Simulation summary

compound  symmetry  theory  plasma energy ħω_p [eV]  rms Fermi velocity ⟨v_F²⟩^(1/2) [×10⁵ m/s]  ρλ [×10⁻¹⁶ Ω m²]  smallest principal plasma frequency [eV]  plasma frequency along the direction where it is highest [eV]  best-axis ρλ [×10⁻¹⁶ Ω m²]
RuAl<sub>4</sub>  Cm  DFT (r2SCAN)  2.95  3.96  24.2  2.69  3.32  18.5